Calculated properties

crystal; space group; case; functional; remark; result
MoO2Cl2 adsorbed on Mo(110) precovered with 7.1 NH per nm²; -; 1.12 nm² cell; RPBE//rev-vdW-DF2; "the same calculation in rev-vdW-DF2 missed its lab check on clean surfaces; the layer rearranges into a higher form than its reference, and a lower one may exist; an adsorbed state may be short-lived; it may split as it lands; the layer has a lower arrangement that the search missed; the search may have missed a lower arrangement of the layer"; "adsorption energy, with more negative values meaning stronger binding -2.10 eV; ΔΔE_ads vs. clean surface (positive = weaker binding) 0.78 eV"
HfCp(NMe2)3 adsorbed on TiN(111), with a full layer of O in the places of the next N, and H on one O in three; -; molecularly adsorbed at 0.62 per nm²; r2SCAN+rVV10; "an idealized termination; at best metastable, as a reacted form is lower in r2SCAN+rVV10"; "net QTAIM charge of the adsorbate 0.03 e; ΔWF on adsorption -0.01 eV"
InGaZnO4 (amorphous, low density, 5.53 g/cm³); -; O atom (bonded to 1 Ga and 2 Zn at 1.84 to 1.91 Å) (the lower in coupling of 2 such), no defects, quench #3; DFT-r2SCAN; "such values missed their lab check; a learned potential made the glass"; "¹⁷O NMR quadrupolar coupling parameter C_Q 4.76 MHz; quadrupolar asymmetry parameter ηQ 0.73"
H-terminated Si(111) with one H per top-layer Si atom; -; "etch step (*Si)SiH3 + H(g) → *Si• + SiH4(g) (H• breaking the last Si-Si back bond; once the site has reacted with 2 H2), 1.15 nm² supercell"; rev-vdW-DF2//r2SCAN+rVV10; not checked against measurements; E_rxn, isolated reactants to isolated products -1.81 eV
gas-phase ion-pair formation e⁻ + RhCp(CO)(N2) → Rh(CO)(N2)⁺ + Cp⁻ + e⁻; -; -; r2SCAN-D4//ωB97X-D3(BJ); not checked against measurements; thermochemical threshold at 0 K 9.52 eV
a free-standing (101) film of 5 cation layers cut from tetragonal (P42/nmc) ZrO2; -; indexed on a 3.6 × 3.6 × 5.2 Å cell, with 5 H2O taken up on each face per 45 Å² cell; LDA on r2SCAN+rVV10 geometries; "not checked against measurements; some molecules are loosely bound and turn easily; sensitive to the arrangement of H"; absolute vacuum-level difference between the two surfaces 1.24 eV
V_O in amorphous In-Ga-O (In:Ga = 1:1 at. ratio); -; O-In1Ga2 sites, averaged; DFT-r2SCAN; "a learned potential made the glass; not checked against measurements"; relative site energy versus the average O site (q = +2) 0.08 eV
zinc-blende GaAs; F-43m; interstitial Pt, μi = μi(pure element) for every species; r2SCAN with HSE06 band edges; "a lower state may be missing; not checked against measurements"; "formation energy (EF = Eg/2) 1.87 eV; favoured charge state with the Fermi energy at the middle of the band gap 0.00 e"
IrAl; Pm-3m; V_Al–Cl complex, 8 Ir and 6 Al around the Cl atom, energy to form the vacancy counted, Cl2 gas as the Cl source, removed Al placed in a pure Al reservoir; RPBE on rescaled r2SCAN geometries; "not checked against measurements; the real crystal is probably full of vacancies, unlike this ideal one"; "energy of solution ΔE_sol (ZPE not included) 5.40 eV; solution energy E_sol with r²SCAN ZPE 5.42 eV"
VO2Cl2(OH)²⁻ ion in water solution; -; singlet trigonal-bipyramidal complex; B3LYP-D4/C-PCM with 12 explicit outer waters; -; "average vanadium–chlorine bond length 2.514 Å; average V=O bond length 1.633 Å; average V–OH bond length 1.833 Å; number of H-bonds donated by the solute to the outer waters 1; number of HOH···solute hydrogen bonds from the outer waters 9"
gas-phase reaction NHBr2 → NHBr + Br; -; -; PBE0-D3(BJ); not checked against measurements; "bond dissociation enthalpy, ΔH_298 156.9 kJ/mol; ΔS(298 K, 1 bar) for the reaction 130 J/(mol K)"
Br(ads) on bare Cu(111), atomic adsorption; -; 1.14 adsorbates per nm²; vdW-DF2; -; shortest interfacial Br-Cu bond, adsorbate Br to substrate Cu 2.64 Å